PW91 predicts that the (111) L12 PdCu3 surface (Pm-3m, no. 221) (8.6-Å-thick slab) has a work function of 4.78 eV.
PBE predicts that the (11-20) Al3PAs2 surface (P3m1, no. 156) (6.0-Å-thick slab) has an ionization potential (IP) of 5.41 eV.
PBEsol gives a Sb-on-Mo substitution in MoSiC2 (P-4m2, no. 115) (site fraction 1/8) a mean density of states in a window of roughly ±0.4 eV centred on E_F of 0.600 states/eV per atom.
r²SCAN+SOC gives WMoGe2Si2 (Amm2, no. 38) a mean density of states in a window of roughly ±0.4 eV centred on E_F of 0.147 states/eV per atom.